alpha-Pb3V2O8 (C2) by r2SCAN+rVV10 -> volumetric mass density 7.36 g/cm3, atomisation energy per atom 5.34 eV per atom
rhombohedral Ti2PbCaO6 (#146) by HSE06 with spin-orbit coupling -> minimum direct gap minus fundamental gap from HSE06 with spin-orbit coupling 0.14 eV, decrease in the HSE06 bandgap on including SOC 0.04 eV
tetragonal HgPd2Mg3 (#123) by r2SCAN -> volumetric mass density 7.80 g/cm3, E_hull (compound itself excluded from the hull) 2 meV/atom, atomisation energy per atom 2.86 eV per atom, N(EF) 0.32 per eV per atom
hexagonal RbTe (#194) by PBE -> magnetic moment per atom 0.0 μB per atom